| crystal | space group | system | theory | remark | E_vac − E_VBM [eV] |
|---|---|---|---|---|---|
| BaGaSnH | #156 | (11-20) surface, 6.8-Å-thick slab | hybrid DFT (HSE06) | - | 3.9 |
| AgAlS2 | #166 | (10-10) surface, 10.1-Å-thick slab | DFT (r2SCAN) | - | 5.6 |
| MgCdSSe | Pmn21 | (100) surface, 4.2 Å film | BLYP | - | 6.0 |
| Ba4SbTe2Br | #139 | (100) surface, 13.8-Å-thick slab | DFT (LDA) | - | 3.6 |
| In4P3As | #160 | (11-20) surface, 10.5-Å-thick slab | DFT (r2SCAN) | - | 5.3 |
| Pb5SnSe6 | #38 | 2D sheet, number of layers: 1 | rev-vdW-DF2 | doubtful | 4.5 |
| MgS | P42/mnm | (101) surface, 10.5 Å film | HSE12 | - | 7.2 |
| KTlCl4 | #88 | (101) surface, 12.6-Å-thick slab | HLE17 | - | 8.8 |